Compound  Symmetry  System  Method  Remark  Electron affinity [eV]
CaSeO4 (calcium selenate)  I41/a  (001) facet, outermost layer 2 O, subsurface CaSe, from the bulk band edges  HSE06 hybrid DFT  -  3.22
ordered CuGa0.5Al0.5Te2  I-4  (101) facet, outermost layer Te, subsurface Al, from the bulk band edges  r2SCAN+rVV10  -  3.95
ZnBeTe2  Pmn21  (110) surface, ending in ZnBeTe2 over ZnBeTe2, from the bulk band edges  r2SCAN+rVV10  -  3.11
3R delafossite CuYO2  -  (01-15) facet, outermost layer half a plane of YO2, subsurface Cu, from the bulk band edges  r2SCAN meta-GGA  -  2.28
BiSr3P  Pnma  (001) facet, outermost layer 2 Sr, subsurface Sr, from the bulk band edges  r2SCAN+rVV10  -  1.99
CsTbS2  R-3m  (10-14) surface, ending in S over CsTb, from the bulk band edges  HSE06 hybrid DFT  4f levels left out  2.00
BiSbS3  Pnma  (001) surface, ending in S over Sb, from the bulk band edges  r2SCAN+rVV10  -  4.32
sanmartinite (zinc tungstate)  -  (110) facet, outermost layer O, subsurface O, from the bulk band edges  HSE06 hybrid DFT  -  5.19
Nb2Mg2O7  C2/m  (010) facet, outermost layer MgO2, subsurface Nb2O3, from the bulk band edges  r2SCAN meta-GGA  -  3.51
ordered AgIn0.5Ga0.5Te2  I-4  (101) facet, outermost layer Te, subsurface In, from the bulk band edges  r2SCAN+rVV10  -  4.48
ordered Cd0.5Zn0.5Te0.75Se0.25  C2  (30-1) facet, outermost layer ZnTe, subsurface Cd2TeSe, from the bulk band edges  HSE06 hybrid DFT  -  4.00
ThCu2Ba2S5  C2/m  (001) facet, outermost layer half a plane of S, subsurface BaS, from the bulk band edges  r2SCAN meta-GGA  -  4.64
Ba2VSi2O8  P4bm  (110) surface, ending in Ba over 2 O, from the bulk band edges  r2SCAN+U  -  0.97
V2In2O7  Cm  (010) facet, outermost layer In, subsurface 2 O, from the bulk band edges  HSE06 hybrid DFT  -  3.83
Sn3Sr14As12  R3  (11-20) facet, outermost layer As, subsurface Sr, from the bulk band edges  r2SCAN+rVV10  -  2.66
CuGaO2 (copper gallium oxide)  Pna21  (100) facet, outermost layer O, subsurface Ga, O and Cu, from the bulk band edges  HSE06 hybrid DFT  -  4.60